DFT results

r2SCAN with hybrid band edges gives a-Ta$_2$O$_5$ on InAlAs$_2$ (remark: a learned potential made the glass; this method failed its lab check) a CBO (barrier for electrons) of 0.984 eV and a VBO (barrier for holes) of 3.334 eV.
r2SCAN+rVV10 with HSE06 band edges predicts that Pa-3 PdAs2(110) on Fddd Ag2SO4(011) (remark: this method failed a lab check: a barrier's change between two metals on one substrate) has a Schottky barrier Φ$_n$ of 1.48 eV and a Schottky barrier Φ$_p$ of 1.68 eV.